Simulation summary

- trigonal Ga₄N₃Sb [P3m1], under an applied pressure of 1 GPa: r2SCAN+rVV10 volume 15.0 Å³/atom